Calculated properties

Q: What does r2SCAN give for vanadium antimonate(110) in C2/c, #15 (remark: perhaps lowered by a distortion)?
A: The surface formation energy is 0.18 J/m2.

Task: estimate the r2SCAN result for MgCuCsTe2 in Cmme, #67.
Answer: ρ_calc 4.93 g/cm^3, energy relative to the most stable decomposition products 27 meV per atom and cohesive energy per atom 3.06 eV/atom

Task: estimate the r2SCAN result for Ti2Cu2La2Ba2O11 in P4/mmm, #123.
Answer: B0 146 GPa

Q: What does r2SCAN give for GeSi8 in I41/amd, #141?
A: The ρ_calc is 2.69 g/cm^3, the energy relative to the most stable decomposition products is 3 meV per atom and the cohesive energy per atom is 4.58 eV/atom.